DFT results

- 2H-MoSe$_2$(0001) surface, Se termination above Mo: r2SCAN+rVV10 cleavage energy E$_{cl}$ 24.1 meV Å⁻², mean tensile surface stress (τ$_{11}$ + τ$_{22}$)/2 0.0 N/m
- Mg$_6$O$_8$Ti(100) surface [Fm$\bar{3}$m], O termination above Mg$_4$O$_2$ and, on the other side, Mg$_2$TiO$_4$ termination above O: r2SCAN averaged surface energy E$_{surf}$ 1.06 J/m², occupied surface-state energy referenced to the valence band top 0.41 eV, average tensile surface stress (τ$_{11}$ + τ$_{22}$)/2 2.5 N/m
- As$_2$BaSr(11$\bar{2}$0) surface [P$\bar{6}$2m], a half layer of Sr termination above 2 Sr, from the bulk band edges: r2SCAN+rVV10 conduction band minimum below the vacuum level 2.09 eV
- LaCrGe3 [P63/mmc], (10-11) surface, ending in half a plane of Cr over La: r2SCAN mean tensile surface stress (τ$_{11}$ + τ$_{22}$)/2 0.6 N/m
- O$_{14}$P$_5$Sb [Pnma], oxygen vacancy (V$_\text{O}$), crystallographic site 8d, x/a = 0.12, y/b = 0.5, z/c = 0.68: DD-RSH-CAM (remark: further charges may be stable) ε(2+/0) − E$_v$ 4.51 eV, E$_c$ − ε(2+/0) 3.78 eV, ε(0/2-) − E$_v$ 5.17 eV, E$_c$ − ε(0/2-) 3.13 eV
- V2GaC [P63/mmc], neutral Ga vacancy, Ga-rich: r2SCAN formation energy E$_f$ 2.28 eV
- MnPd7P2 [I4/mmm], (101) surface, ending in Pd over Mn and, on the other side, ending in Pd over P: r2SCAN averaged surface energy E$_{surf}$ 1.36 J/m², average tensile surface stress (τ$_{11}$ + τ$_{22}$)/2 1.5 N/m
- Ag$_2$BS$_4$Sb(110) surface [Pmn2$_1$], BS termination above S, from the bulk band edges: r2SCAN conduction band minimum below the vacuum level 4.30 eV